crystal & system & functional & remark & result \\
\hline
all-amorphous Al2O3-on-InGaZnO4 stack & O vacancy with added 2 Cl (charge 0; 0.4 Å into the amorphous InGaZnO4 from the interface; nearest its centre are Cl at 0.9 Å, Cl at 2.4 Å and Al at 2.5 Å) in a stack & PBEsol on HSE06 geometries & atoms' shifts narrowly missed their lab check; one small model of the interface; includes a wider rearrangement of the stack & defect-induced Al 2p BE shift in the initial-state approximation (one atom, 2.5 Å from the defect center) 0.23 eV; defect-induced O 1s BE shift in the initial-state approximation (one atom, 2.6 Å from the defect center) 0.64 eV; defect-induced Al 2p BE shift in the initial-state approximation (one atom, 2.7 Å from the defect center) -0.06 eV; defect-induced O 1s BE shift in the initial-state approximation (one atom, 2.8 Å from the defect center) 0.12 eV; defect-induced Al 2p BE shift in the initial-state approximation (one atom, 2.9 Å from the defect center) 0.19 eV; defect-induced Al 2p BE shift in the initial-state approximation (one atom, 3.3 Å from the defect center) -0.09 eV \\
pseudomorphic Al0.25Ga0.75N layer on a GaN(0001) substrate & interstitial H (charge -1; 4.8 Å into the Al0.25Ga0.75N from the interface at the Ga face (0001) of GaN; nearest its centre are H at 0.0 Å, Al at 1.8 Å and Ga at 1.8 Å) in a stack & PBEsol on HSE06 geometries & atoms' shifts narrowly missed their lab check; one small model of the interface; the alloy is an ordered stand-in & defect-induced Al 2p BE shift in the initial-state approximation (one atom, 1.8 Å from the defect center) -0.51 eV; defect-induced Ga 2p core-level binding energy shift (initial-state approximation, mean of 2 atoms at 1.8 Å from the defect centre) -0.66 eV; initial-state ΔBE(N 1s) due to the defect (avg. of 2 atoms, lower ΔBE of 2 site types 2.3 Å from defect center) -0.71 eV; mean defect-induced chemical shift of the nitrogen 1s binding energy (initial state, 3 atoms, higher-valued of 2 environments at 2.3 Å from the defect centre) -0.48 eV; defect-induced N 1s BE shift in the initial-state approximation (one atom, 2.4 Å from the defect center) -0.71 eV; defect-induced Ga 2p core-level binding energy shift (initial-state approximation, mean of 2 atoms at 2.6 Å from the defect centre) -0.32 eV \\
Al2O3 on As-terminated In0.5Ga0.5As(001) & As dangling bond (backed by one Al, one Ga and one In) with added F (charge -2; 0.1 Å into the In0.5Ga0.5As from the interface; nearest its centre are Al at 1.4 Å, As at 1.7 Å and F at 1.7 Å) in a stack & PBEsol on HSE06 geometries & atoms' shifts narrowly missed their lab check; one small model of the interface; the alloy is an ordered stand-in; the passivant doesn't stay bonded at the defect; the defect has rebonded away from its first site & defect-induced Al 2p BE shift in the initial-state approximation (one atom, 3.4 Å from the defect center) -0.30 eV; defect-induced In 3d BE shift in the initial-state approximation (one atom, 3.5 Å from the defect center) -0.46 eV; defect-induced chemical shift of the aluminum 2p binding energy (initial state, one atom, lower-valued of 2 environments at 3.8 Å from the defect centre) -0.42 eV; defect-induced Al 2p core-level binding energy shift (initial-state approximation, single atom at 3.8 Å from the defect centre, higher-valued of 2 groups there) -0.30 eV; defect-induced chemical shift of the oxygen 1s binding energy (initial state, one atom, lower-valued of 2 environments at 4.0 Å from the defect centre) -0.69 eV; defect-induced O 1s core-level binding energy shift (initial-state approximation, single atom at 4.0 Å from the defect centre, higher-valued of 2 groups there) -0.42 eV \\
amorphous Al2O3 on β-Ga2O3(-201) & O vacancy (charge +2; 1.9 Å into the amorphous Al2O3 from the interface; nearest its centre are O at 1.4 Å, Al at 1.7 Å and O at 1.7 Å) in a stack & PBEsol on HSE06 geometries & atoms' shifts narrowly missed their lab check; one small model of the interface; the glass has partly ordered & defect-induced Al 2p core-level binding energy shift (initial-state approximation, single atom at 3.2 Å from the defect centre, higher-valued of 2 groups there) 1.37 eV; defect-induced chemical shift of the oxygen 1s binding energy (initial state, one atom, lower-valued of 2 environments at 3.3 Å from the defect centre) 0.25 eV; defect-induced O 1s core-level binding energy shift (initial-state approximation, single atom at 3.3 Å from the defect centre, higher-valued of 2 groups there) 1.24 eV; defect-induced O 1s BE shift in the initial-state approximation (one atom, 3.5 Å from the defect center) 0.89 eV; defect-induced Al 2p BE shift in the initial-state approximation (one atom, 3.6 Å from the defect center) 0.32 eV \\
Al2O3/4H-SiC(0001) stack & O vacancy (charge +2; 2.1 Å into the amorphous Al2O3 from the interface at the C face (000-1) of 4H-SiC; nearest its centre are Al at 1.7 Å, O at 1.9 Å and Al at 2.0 Å) in a stack & PBEsol on HSE06 geometries & atoms' shifts narrowly missed their lab check; one small model of the interface; includes a wider rearrangement of the stack & defect-induced Al 2p BE shift in the initial-state approximation (one atom, 1.7 Å from the defect center) 1.39 eV; defect-induced O 1s BE shift in the initial-state approximation (one atom, 1.9 Å from the defect center) 1.36 eV; defect-induced Al 2p BE shift in the initial-state approximation (one atom, 2.0 Å from the defect center) 0.99 eV; defect-induced O 1s BE shift in the initial-state approximation (one atom, 2.1 Å from the defect center) 0.98 eV; defect-induced O 1s BE shift in the initial-state approximation (one atom, 2.3 Å from the defect center) 0.98 eV; defect-induced O 1s BE shift in the initial-state approximation (one atom, 2.4 Å from the defect center) 1.60 eV \\